Simulation summary

According to r2SCAN molecular dynamics, the Sb PKA in gallium(III) antimonide (GaSb) (F-43m, #216) (E_PKA = 13.1 eV, one run, T = 0 K, 144 atoms, CN = 4 (Ga), initial velocity along [1 0.08 0.09], 55° off the PKA→bonded neighbor vector, impact parameter b = 1.6 Å to Ga 4.8 Å ahead) (remark: the atoms were still rearranging at a trajectory's end) has a number of vacant Ga sites left of 0.00, a number of vacant Sb sites left of 0.00, a number of atoms left out of place (interstitial, shifted or on another element's site) of 2, a number of atoms that took a like atom's site of 0.00 and a final distance of the struck atom from its site of 2.4 Å.